Computed values

DFT (r2SCAN) gives the orthorhombic ZnSb(001) surface (Zn termination above Sb) an outer atoms move out from slab middle (Zn) of -0.88 Å. hybrid DFT (HSE06) gives the CsNiBr₃(112̄0) surface (P6₃/mmc) (a half layer of CsNiBr termination above Br, from the bulk band edges) an electron affinity of 2.61 eV. r²SCAN with HSE06 band edges predicts that interstitial Sn in Sn2O(CN2) (Pccn) (remark: further charges may be stable) has a zero phonon line (electron capture at charge +2) of 1.33 eV and a relaxation energy (electron capture at charge +2) of 0.98 eV. DFT (r2SCAN) predicts that a neutral vacancy on the lanthanum sublattice (VLa) in LaPd₂Si₂ (I4/mmm) (μ_La at the La-rich limit) has a formation energy of 4.89 eV. r²SCAN with HSE06 band edges gives W on Nb's site in Ca3Al3NbSi2O14 (P321) a unpaired electrons (charge +1) of 0.00, a unpaired electrons (charge 0) of 1 and a unpaired electrons (charge -1) of 2. DD-RSH-CAM gives an aluminum dopant on a germanium site (AlGe) in alpha-quartz GeO₂ a zero phonon line (electron capture at charge 0) of 5.04 eV, a relaxation energy (electron capture at charge 0) of 1.69 eV, a mean phonon energy (electron capture at charge 0) of 70 meV, a lower bound on the Huang Rhys factor (electron capture at charge 0) of 24.1, a classical barrier to nonradiative capture (electron capture at charge 0) of 1.66 eV and an emission peak if radiative (electron capture at charge 0) of 3.35 eV. r²SCAN+rVV10 with HSE06 band edges predicts that Se vacancy in Mg3TeSe2 (Cc) (site 4a at 0.39 0.25 0.63) (remark: further charges may be stable) has a unpaired electrons (charge +2) of 0.00, a unpaired electrons (charge 0) of 0.00 and a unpaired electrons (charge -1) of 1. DFT (r2SCAN) gives the (121) surface of YInO3 (Pnma) (ending in O over 2 O) a filled surface states above valence top of 0.43 eV, an empty surface states below conduction bottom of 0.37 eV and a tensile surface stress averaged over directions of 1.4 N/m. hybrid DFT (HSE06) predicts that a nitrogen dopant on an oxygen site (NO) in hexagonal La₂O₃ (remark: the host may rearrange around N_O(+5); N_O(+5) may not be converged) has a metastable transition level above valence band (+6/+5) of 0.31 eV and a metastable transition level below conduction band (+6/+5) of 5.00 eV. hybrid DFT (HSE06) predicts that S on O's site next to Si on Hf's site in monoclinic HfO2 (P21/c) (remark: some electrons of S_O–Si_Hf(-2) may be the host's own; a level of S_O–Si_Hf may be missing) has a metastable transition level above valence band (-1/-2) of 5.27 eV and a metastable transition level below conduction band (-1/-2) of 0.41 eV. DFT (r2SCAN) gives the (010) surface of MoO3 (Cmcm) (ending in 2 O over Mo, from the bulk band edges) an electron affinity of 6.43 eV. Experiment gives MoO3 (Pnma) an electron affinity of 6.4 eV. DFT (r2SCAN) predicts that the (101) surface of HfFeSi (Pnma) (ending in HfSi over Hf) has a tensile surface stress averaged over directions of 1.5 N/m.